DFT results

According to r2SCAN and HSE06, rhombohedral AgRuF6 (space group R-3, no. 148) has a static εr of 5.2.

At the r2SCAN level, tetragonal LaVO4 (space group I4_1/a, no. 88) (temperature: 600 K) shows a frequency at 50% cumulative lattice thermal conductivity of 69 cm^-1 and a frequency at 90% cumulative lattice thermal conductivity of 334 cm^-1.

At the r2SCAN+rVV10 and r2SCAN level, orthorhombic MgHgTe2 (space group Pmn2_1, no. 31) shows a longitudinal e_max of 0.16 C m⁻², a longitudinal d_max of 4.6 pC/N, a largest shear piezoelectric strain coefficient of 8.4 pC/N, a hydrostatic piezoelectric strain coefficient (magnitude) of 0.2 pC/N, a maximum longitudinal piezoelectric voltage coefficient g33* of 42.2 mV m/N and a largest squared thickness coupling factor of 0.4 %.

At the r2SCAN+U and HSE06 level, VMoO5 (space group Cm) (remark: signs depend on the cell's orientation) shows a piezo coefficient d11 of 2.1 pC/N, a piezo coefficient d12 of 1.4 pC/N, a piezo coefficient d13 of 5.5 pC/N, a piezo coefficient d15 of -13.2 pC/N, a piezo coefficient d24 of -1.2 pC/N and a piezo coefficient d26 of 26.0 pC/N.

According to r2SCAN, Tb2Sn2O7 (space group Fd-3m) has a cell volume per atom of 12.8 Å^3/atom.

According to r2SCAN with spin–orbit coupling, orthorhombic Hg4SeS3 (space group Pmn2_1, no. 31) (remark: The undoped crystal's own electrons and holes change the coefficient by 10 μV/K or more up to 10¹⁹ per cm³ at 300 K, up to 10²⁰ at 600 K and up to 10²⁰ at 900 K, and the second set's often at heavier doping and lower temperature too. Those values, of which some even have their sign reversed, hang on the overlap, and on giving electrons and holes the same relaxation time. r2SCAN can close a real gap) has an intrinsic S at 300 K of -58 μV/K, an intrinsic S at 600 K of -59 μV/K and an intrinsic S at 900 K of -58 μV/K.

According to r2SCAN+rVV10, triclinic In2(N2H6)F8·2H2O (space group P-1, no. 2) has a phonon free energy at 50 K of 172 meV per atom, a phonon free energy at 100 K of 171 meV per atom, a phonon free energy at 200 K of 163 meV per atom, a phonon free energy at 298 K of 150 meV per atom, a phonon free energy at 600 K of 84 meV per atom and a phonon free energy at 1000 K of -47 meV per atom.

According to HSE06 with spin–orbit coupling, K2PdP2 (space group Cmcm) has a thermopower of the undoped material at 900 K assuming DOS-proportional scattering of 522 μV/K.